Calculated properties

Calculations on the V_Ir–Br complex in iridium monosilicide in No. 62 with PBEsol on rescaled r²SCAN geometries (remark: not checked against measurements; the lowest interstitial has a host atom off its site, which may take a high barrier to reach; the small cell strains the interstitial, raising its energy) yield a log₁₀ c<sub>v</sub> for 50% Br trapping at 100 °C (c<sub>v</sub> in vacancies per host atom) of -47.0, a log₁₀ c<sub>v</sub> for 50% Br trapping at 400 °C (c<sub>v</sub> in vacancies per host atom) of -25.9 and a log₁₀ c<sub>v</sub> for 50% Br trapping at 800 °C (c<sub>v</sub> in vacancies per host atom) of -16.1.
With HSE06, we obtain for an O vacancy with added 2 H near the interface of monoclinic HfO2(001) on amorphous SiO2 (0.2 Å into the monoclinic HfO2 from interface 1) (remark: one site in one model) a total spin magnetization in charge state -1 of 1 μB and a Hirshfeld spin population of the most spin-polarized atom, Hf, charge state -1 of 0.33 μB.
Calculations on the elementary step Ru(acac)2(CO)<sub>2</sub>(ads) → Ru(CH<sub>3</sub>C(O)CHC(CH<sub>2</sub>)O)(acac)(CO)<sub>2</sub>(ads) + H(ads) on CO-precovered Ru(10-15) (5.9 CO/nm²) (1.69 nm² cell, acac: acetylacetonate) with optB88-vdW//rev-vdW-DF2 (remark: the same calculation in rev-vdW-DF2 missed its lab check on clean surfaces' barriers) yield an E<sub>a</sub> from the adsorbed reactant of 0.75 eV.
Calculations on the reaction SiH2* → SiH* + H* (further dissociation; following SiH4 → SiH3* + H* and then SiH3* → SiH2* + H*; the grafted Si is bonded to three Cu of the surface) on bare Cu(111) facet (surface supercell of 0.88 nm²) with r²SCAN+rVV10 yield a net Bader charge of the reacting Cu atom at the saddle point of -0.06 e, a net Bader charge of the reacting Si atom at the saddle point of 1.04 e and a net Bader charge of the reacting H atom at the saddle point of -0.31 e.
Calculations on a surface Ti atom (bonded to 6 O; 1.5 Å below the adsorbate-free surface's top heavy atom) beside intact adsorbed SiF4 on anatase TiO<sub>2</sub>(001) hydroxylated to 4.7 terminal OH groups/nm² (surface coverage 0.78 nm⁻²) with r²SCAN on r²SCAN+rVV10 geometries (remark: the real surface's full reconstruction is left out) yield a Bader effective charge of titanium in the ground state of 2.34 e and a Bader charge of Ti with the core hole (hole charge included) of 2.14 e.
With r²SCAN+rVV10//rev-vdW-DF2, we obtain for the reaction Al(N(CH3)2)3* → Al(N(CH3)2)2* + N(CH3)2* on Al-terminated RuAl(100) precovered with 1.9 dmbd per nm² (1.61 nm² cell, dmbd: 2,3-dimethylbutadiene) (remark: the same calculation in rev-vdW-DF2 missed its lab check on clean surfaces' barriers; the layer rearranges into a higher form than its reference, and a lower one may exist; it binds differently on the clean surface) a difference in gas-referenced transition-state energy between the covered and clean surfaces (covered − clean) of 2.93 eV.
Calculations on a Mn<sub>Ti</sub> center in tetragonal strontium titanium oxide (charge 0, spin 3/2, about C1 symmetry, nucleus: O with 1 Mn at 1.86 Å, 1 Ti at 2.07 Å and 4 Sr at 2.68 to 2.76 Å, 1.86 Å from the atom with the most spin, mean of 2 alike) with HSE06 (remark: some of the distortion may be the host's own; its structure isn't quite that of the measured centre) yield a principal component of A(¹⁷O) with the smallest absolute value of -4.27 MHz, a principal component of A(¹⁷O) with the second-largest magnitude of -4.52 MHz, an oxygen-17 hyperfine interaction tensor eigenvalue farthest from zero of 9.00 MHz and a core-polarization contribution to the ¹⁷O isotropic hyperfine coupling constant of 0.67 MHz.
With GGA-PBEsol, we obtain for randomly placed Ru atoms on Al sites in Al in Fm-3m (5.8 per 100 lattice sites) a typical Ru–Ru NN distance of 3.75 Å, a typical interatomic distance from ruthenium to the closest aluminum atom of 2.67 Å and a typical Al–Al NN distance of 2.75 Å.
Calculations on a surface Hf atom (bonded to 7 O; 1.2 Å below the adsorbate-free surface's top heavy atom) beside reacted F2 (split into 2 × F (on Hf)) on clean m-HfO<sub>2</sub>(001) (surface coverage 0.95 nm⁻²) with r²SCAN ΔSCF on r²SCAN+rVV10 geometries (remark: its lab check passed, but had no case like this; the surface is metastable, as it has a lower form; other products may be lower; less sure for a transition metal in a compound) yield a binding energy offset of the hafnium 4f7/2 photoemission peak from the substrate's own peak of -0.12 eV, an initial-state component of the Hf 4f7/2 binding energy shift with respect to the substrate line of -0.31 eV and a core-hole screening contribution to the Hf 4f7/2 BE shift relative to the substrate signal of 0.19 eV.
Calculations on a N<sub>i</sub> center in ordered Ga<sub>0.75</sub>Al<sub>0.25</sub>P in No. 215 (ordered alloy) with HSE06 (remark: a lower state may be missing; a charge may not be stable; this method missed its lab check) yield a (+2/+1) thermodynamic transition level above the valence band edge of 0.13 eV, a (+2/+1) thermodynamic transition level below the conduction band edge of 2.15 eV, a (+1/0) thermodynamic transition level above the valence band edge of 0.31 eV and a (+1/0) thermodynamic transition level below the conduction band edge of 1.98 eV.
With r²SCAN, we obtain for a Pt<sub>Sn</sub> center in rutile stannic oxide (remark: the spin is unsure; this charge state isn't settled) a m<sub>loc</sub>(Pt), q = +1, PAW-sphere projection of 0.39 μB.
Calculations on Ta at the Σ3(111)[1-10] symmetric tilt CTB of fcc Ir (substitutional solute on the Ir site, 1.3 atoms nm⁻²) with LAK + Landauer transport (remark: the same calculation in r2SCAN missed its lab check on pure metals' clean boundaries; may not be converged) yield a solute-induced increase in specific grain boundary resistance of 0.0913 fΩ m², a specific resistance (resistance × area) of 0.191 fΩ m², an average reflection probability R of 26.2 % and a Landauer conductance per unit cross-sectional area of 1.373 ×10¹⁵ S/m².
Calculations on C adsorbed on Sc-terminated ScSi(010) (a, b, c with c < a < b, 1.7 atoms of C per nm², most favourable site) with rev-vdW-DF2 (remark: this method missed its lab check on pure metals) yield a ΔE<sub>ads</sub>(C) vs. CH<sub>4</sub>(g) − 2 H<sub>2</sub>(g) (< 0 exothermic) of 2.44 eV.
With r²SCAN, we obtain for substitutional Sb on the Ta site in amorphous Ta<sub>39</sub>Al<sub>14</sub>N<sub>47</sub> (sample mean, one value per site) (remark: not checked against measurements; a learned potential made the glass) a substitutional defect formation energy (bulk Sb and bulk Ta reservoirs) of 2.99 eV.
With RPBE//rev-vdW-DF2, we obtain for the reaction Rh(C2H4)2(acac)* → Rh(CH3C(O)CHC(CH2)O)(C2H4)2* + H* on Rh(211) precovered with 7.3 CO per nm² (1.78 nm² cell, acac: acetylacetonate) (remark: it binds differently on the clean surface) a difference in gas-referenced transition-state energy between the covered and clean surfaces (covered − clean) of 2.79 eV.
With r²SCAN+rVV10//rev-vdW-DF2, we obtain for hydrogen transfer to the surface (Si<sub>3</sub>H<sub>8</sub>* → SiH<sub>3</sub>SiHSiH<sub>3</sub>* + H*) on Si-terminated C54-TiSi<sub>2</sub>(111) with an initial I adatom density of 5.9 nm⁻² (A = 1.36 nm²) (remark: the same calculation in rev-vdW-DF2 missed its lab check on clean surfaces' barriers; the layer has a lower arrangement that the search missed; it binds differently on the clean surface; the clean surface's value is doubtful) a difference in gas-referenced transition-state energy between the covered and clean surfaces (covered − clean) of 1.57 eV.